Calculated properties

Q: What does PBE+D3(BJ) give for W₃VS₄Se₄ (space group P-6m2, no. 187)?
A: The cell volume per atom is 18.3 Å³ per atom.

Q: What does PBE give for Cu₄In₃GaO₈ (space group P2/m, no. 10) (external pressure of 3 GPa)?
A: The calculated E_g^dir is 0.373 eV.

Task: estimate the LDA result for LiAgCl₂ (space group R-3m, no. 166).
Answer: elastic stiffness constant C13 43.55 GPa, elastic stiffness constant C33 72.59 GPa and elastic stiffness constant C44 18.91 GPa

Task: estimate the r²SCAN+rVV10 result for SnReS3Se (space group P3m1).
Answer: N(E) within ~0.4 eV of E_F 0.376 states/eV per atom

Task: estimate the LDA result for MgSc₂C₂ (space group P-6m2, no. 187).
Answer: cell volume per atom 14.9 Å³ per atom

Task: estimate the r²SCAN+rVV10 result for periclase (MgO).
Answer: hole effective mass m_h* harmonically averaged over directions 0.891 m₀

Q: What does PBE give for WC-type NbN (space group P-6m2, no. 187) (remark: doubtful: it includes the strain energy of another functional's geometry)?
A: The ΔE relative to the B1 phase is -176.3 meV atom⁻¹.

Q: What does PBEsol give for PMnO3 (space group P4mm) (at 5 GPa)?
A: The calculated energy band gap is 0.00 eV.